ZrGeSb in P4/nmm was studied in r²SCAN, where its formation energy equals -0.65 eV per atom.